Simulation summary

SevenNet-0 (machine-learned potential) run on CdO in Fm-3m (remark: doubtful: it includes the strain energy of another functional's geometry) finished: formation energy from the elements = -1.04 eV atom⁻¹; vs measured: formation enthalpy -258.2 kJ/mol (fcc, 298 K)
PBE run on ZnSiPAs in I212121 finished: calculated E_gap = 1.20 eV